Calculated properties

Q: What does DFT (r2SCAN) give for an O atom (bonded to 4 In; 2.72 Å from the defect) at interstitial H (charge -1; as H on metal; nearest metals Zn at 1.7 Å, In at 1.8 Å, In at 2.8 Å, In at 2.8 Å and Ga at 3.4 Å) in In-Ga-Zn oxide (amorphous, 3:1:2 metal atomic ratio) (remark: such values missed their lab check; a learned potential made the glass; usually not the lowest form at this charge)?
A: The quadrupole coupling C_Q of ¹⁷O is 3.73 MHz and the field-gradient asymmetry η is 0.56.

Q: What does HSE06 (partly with r2SCAN force constants) + T-matrix and Boltzmann transport give for Ca on C's site in 4H-SiC in P63mc (4H polytype, hexagonal (h) C site, charge +2, Ca relaxed off the site, no free-carrier scattering, 1e20 defects/cm³) (remark: the same calculation in r2SCAN missed its lab check on dopants that give free carriers; the defect's scattering is probably a little low; rough, as its electronic state depends on the k-points)?
A: The mean phonon-defect scattering rate (2 THz) is 1.2 ns⁻¹, the mean phonon-defect scattering rate (3 THz) is 18 ns⁻¹, the mean phonon-defect scattering rate (4 THz) is 430 ns⁻¹, the mean phonon-defect scattering rate (6 THz) is 160 ns⁻¹, the mean phonon-defect scattering rate (8 THz) is 170 ns⁻¹ and the mean phonon-defect scattering rate (12 THz) is 170 ns⁻¹.

Q: What does RPBE//rev-vdW-DF2 give for the reaction 3 Zr(CH3O)(MeCp)2(CH3)(g) + 2 SiCl4(g) → ZrSi2(s) + 2 ZrCl4(g) + 6 cyclo[C(CH2)CHCHCHCH](g) + 3/2 C2H2(g) + 3 CO(g) + 21/2 H2(g) (remark: this method missed its lab check, putting depositions too far uphill)?
A: The electronic reaction energy is 17.51 eV, the reaction free energy with each gas at 1 bar (200 °C) is 2.70 eV, the reaction free energy with each gas at 1 bar (300 °C) is 0.19 eV and the reaction free energy with each gas at 1 bar (400 °C) is -2.34 eV.

Q: What does LAK on r2SCAN geometries give for an O atom (bonded to 3 In; to 4 In without the defect; 3.91 Å from the defect) at an O vacancy holding two H (charge +2; as one H on metal and a hydroxyl; the missing O was bonded to 2 In and 2 Zn; nearest metals Zn at 1.9 Å, In at 2.1 Å, Zn at 2.6 Å, In at 3.0 Å and In at 3.6 Å) in amorphous In-Zn oxide (In:Zn = 1:1) (remark: such values missed their lab check; a learned potential made the glass)?
A: The quadrupole coupling C_Q of ¹⁷O is 4.11 MHz.